DFT results

compound; symmetry; functional; rigidity modulus [GPa]; modulus of elasticity [GPa]; negative ratio of transverse to axial strain; mass density [g/cm3]; bulk modulus under hydrostatic loading [GPa]; elastic anisotropy (universal index); measured
MgIn2HfO6; R3; r²SCAN; 74.2; 194; 0.31; 7.26; 165; 0.18; -
Li2(OH)I; Pnma, orthorhombic; r²SCAN; 7.5; 19.5; 0.31; 2.74; 16.2; 1.3; -
Fe2NbS3; P21/m, monoclinic; r2SCAN+rVV10; 22.1; 54.9; 0.24; 4.54; 28.1; 6.9; -
Ca3MgAg; P21/m; r²SCAN; 9.1; 24.5; 0.34; 2.57; 24.5; 5.5; -
Sc3Bi; I4/mmm, tetragonal; r²SCAN; 38.9; 97.1; 0.25; 5.95; 64.0; 1.6; -
orthorhombic IrSi; -; r²SCAN; 95.1; 250; 0.32; 13; 212; 1.7; density = 13.067 g/cm³ (MnP type, X-ray density)
Y2Pt3ZnGe4; P-4m2; r²SCAN; 34.9; 96.3; 0.38; 10.1; 130; 0.46; -
K2TiS3; C2/c, monoclinic; r2SCAN+rVV10; 12.4; 32.8; 0.32; 2.37; 29.4; 2.8; -
Mn6AlP4; P-6m2; r²SCAN; 71.4; 177; 0.24; 5.75; 112; 0.17; -
Sr2AgN; R-3m, rhombohedral; r2SCAN+rVV10; 22.8; 57.9; 0.27; 5.04; 41.9; 0.71; -
Sc2Ni12P7; P-6, hexagonal; r²SCAN; 74.2; 198; 0.33; 6.82; 194; 0.03; -
SrLaMgIn; F-43m, cubic; r²SCAN; 21.0; 52.6; 0.25; 4.66; 35.0; 1.5; -